Computed values

potassium aluminum selenide (KAlSe2) in I4/mcm, #140
functional: hybrid DFT (HSE06)
V/N: 26.5 Å³/atom

Pt-Pd-Ag-Ga compound PtPdAgGa in P4mm, #99
functional: DFT (r2SCAN)
V/N: 15.3 Å³/atom

titanium indium lead nitride (Ti4InPbN2) in P-6m2, #187, -1.2% biaxial strain in the (0001) plane
functional: r²SCAN-L
D(E) averaged from about 0.2 eV below to about 0.2 eV above EF: 0.729 states/eV per atom
elastic strain energy: 4.063 meV per atom
⟨σ∥⟩ (tension positive): -2.894 GPa

chromium cobalt telluride (CrCoTe) in Cmcm, #63, at 4 GPa
functional: rVV10
calculated electronic band gap: 0.00 eV